Simulation summary

[rev-vdW-DF2] CH₃C(CH₃)N adsorbed on the N/Ti-terminated TiN(100) surface: shortest N–Ti bond length between adsorbate and surface = 1.90 Å, r(C–C) within the adsorbate = 1.52 Å, carbon–nitrogen bond length in the adsorbate = 1.26 Å
[r2SCAN+rVV10] (3-aminopropyl)triethoxysilane adsorbed on hydroxylated anatase TiO2(001), with 4.7 terminal OH per nm², coverage 0.78 per nm², intact (remark: the real surface's reconstruction is left out): shortest bond from adsorbate N to surface Ti = 2.25 Å, shortest hydrogen bond donated by surface O-H groups, H···O distance = 1.72 Å, largest adsorption-induced change in Si-O bond length = 0.036 Å, largest adsorption-induced change in C-O bond length = 0.019 Å, largest adsorption-induced change in C-N bond length = 0.017 Å
[rev-vdW-DF2] clean C54-TiSi₂(001) with adsorbed N₂, undissociated, 0.64 molecules/nm² (remark: may include a relaxation of the slab itself; the thin slab distorts; the surface is metastable, as it has a lower form; a bond of the surface opens): shortest bond from adsorbate N to surface Ti = 2.05 Å